- Mg$_{2}$O$_{6}$TiZr (R3): PBEsol+U (remark: doubtful) hole conductivity effective mass (directional harmonic mean) 2.795 m_e